Crystal; Theory; Remark; Result
lone tantalum adatom on otherwise adsorbate-free β-Si3N4(0001); transition-state theory on rev-vdW-DF2 with r²SCAN+rVV10's prefactor; "the same calculation in r2SCAN+rVV10 missed its lab check on barriers; the surface is metastable, as it has a lower form"; "single-path hopping rate in the most favourable direction at 25 °C 1.9e-42 s⁻¹; single-path hopping rate in the most favourable direction at 100 °C 1.6e-31 s⁻¹; single-path hopping rate in the most favourable direction at 250 °C 4.5e-19 s⁻¹; single-path hopping rate in the most favourable direction at 400 °C 3.6e-12 s⁻¹"
adsorbed Cu monomer on ML 1T-PtS2; transition-state theory on r²SCAN+rVV10; "this method missed its lab check on barriers; may depend on the cell and k-mesh"; "single-path hopping rate in the most favourable direction at 25 °C 8.3e+07 s⁻¹; single-path hopping rate in the most favourable direction at 100 °C 6.4e+08 s⁻¹; single-path hopping rate in the most favourable direction at 250 °C 6.5e+09 s⁻¹; single-path hopping rate in the most favourable direction at 400 °C 2.3e+10 s⁻¹"
lone Ag adatom on 1.5% biaxially compressed Cu(111); transition-state theory on PBEsol with r²SCAN+rVV10's prefactor; "not checked against measurements; only a scale, as the barrier is under 3 kT"; "single-path hopping rate in the most favourable direction at 25 °C 2.7e+11 s⁻¹; single-path hopping rate in the most favourable direction at 100 °C 3.6e+11 s⁻¹; single-path hopping rate in the most favourable direction at 250 °C 5.1e+11 s⁻¹; single-path hopping rate in the most favourable direction at 400 °C 6.2e+11 s⁻¹"
a single Ti adatom on Ag(111) under 3% of biaxial compression; transition-state theory on r²SCAN+rVV10; "not checked against measurements; only a scale, as the barrier is under 3 kT"; "single-path hopping rate in the most favourable direction at 25 °C 1.1e+12 s⁻¹; single-path hopping rate in the most favourable direction at 100 °C 1.2e+12 s⁻¹; single-path hopping rate in the most favourable direction at 250 °C 1.3e+12 s⁻¹; single-path hopping rate in the most favourable direction at 400 °C 1.3e+12 s⁻¹"
lone platinum adatom on a hexagonal BN monolayer; transition-state theory on rev-vdW-DF2 with r²SCAN+rVV10's prefactor; the same calculation in r2SCAN+rVV10 missed its lab check on barriers; "single-path hopping rate in the most favourable direction at 25 °C 0.94 s⁻¹; single-path hopping rate in the most favourable direction at 100 °C 270 s⁻¹; single-path hopping rate in the most favourable direction at 250 °C 170000 s⁻¹; single-path hopping rate in the most favourable direction at 400 °C 6.3e+06 s⁻¹"
a single Ta adatom on diamond(111), with one H on each top C atom; transition-state theory on HSE06//r²SCAN+rVV10; "the same calculation in r2SCAN+rVV10 missed its lab check on barriers; the prefactor is assumed, and may be tenfold off; only a scale, as the barrier is under 3 kT"; "single-path hopping rate in the most favourable direction at 25 °C 1.9e+12 s⁻¹; single-path hopping rate in the most favourable direction at 100 °C 3.1e+12 s⁻¹; single-path hopping rate in the most favourable direction at 250 °C 5.6e+12 s⁻¹; single-path hopping rate in the most favourable direction at 400 °C 8.4e+12 s⁻¹"
a single Ir adatom on monolayer MoSe2; transition-state theory on HSE06//r²SCAN+rVV10 with r²SCAN+rVV10's prefactor; the same calculation in r2SCAN+rVV10 missed its lab check on barriers; "single-path hopping rate in the most favourable direction at 25 °C 3.7e-06 s⁻¹; single-path hopping rate in the most favourable direction at 100 °C 0.018 s⁻¹; single-path hopping rate in the most favourable direction at 250 °C 290 s⁻¹; single-path hopping rate in the most favourable direction at 400 °C 63000 s⁻¹"
phosphorus adatom on iridium (100); transition-state theory on r²SCAN+rVV10; this method missed its lab check on barriers; "single-path hopping rate in the most favourable direction at 25 °C 1.5e-09 s⁻¹; single-path hopping rate in the most favourable direction at 100 °C 3.2e-05 s⁻¹; single-path hopping rate in the most favourable direction at 250 °C 2.7 s⁻¹; single-path hopping rate in the most favourable direction at 400 °C 1400 s⁻¹"
a single Pd adatom on Ru(0001); transition-state theory on PBEsol with r²SCAN+rVV10's prefactor; "the same calculation in r2SCAN+rVV10 missed its lab check on barriers; only a scale, as the barrier is under 3 kT"; single-path hopping rate in the most favourable direction at 400 °C 1.1e+11 s⁻¹
bismuth adatom on hafnium (0001); transition-state theory on RPBE with PBEsol's prefactor; "the same calculation in r2SCAN+rVV10 missed its lab check on barriers; the slab's magnetism may be an artefact; only a scale, as the barrier is under 3 kT"; "single-path hopping rate in the most favourable direction at 250 °C 5.6e+10 s⁻¹; single-path hopping rate in the most favourable direction at 400 °C 1.1e+11 s⁻¹"
single Cu adatom on the Cu/Al(111) surface alloy with 25% Cu in the top layer; transition-state theory on RPBE with r²SCAN+rVV10's prefactor; "not checked against measurements; the adatom is partly embedded, or the surface buckles under it; the added element's arrangement is assumed"; "single-path hopping rate in the most favourable direction at 25 °C 3600 s⁻¹; single-path hopping rate in the most favourable direction at 100 °C 240000 s⁻¹; single-path hopping rate in the most favourable direction at 250 °C 2.9e+07 s⁻¹; single-path hopping rate in the most favourable direction at 400 °C 4.2e+08 s⁻¹"
zirconium adatom on tungsten (110); transition-state theory on PBEsol with r²SCAN+rVV10's prefactor; the same calculation in r2SCAN+rVV10 missed its lab check on barriers; "single-path hopping rate in the most favourable direction at 25 °C 53000 s⁻¹; single-path hopping rate in the most favourable direction at 100 °C 1.7e+06 s⁻¹; single-path hopping rate in the most favourable direction at 250 °C 9.3e+07 s⁻¹; single-path hopping rate in the most favourable direction at 400 °C 8.4e+08 s⁻¹"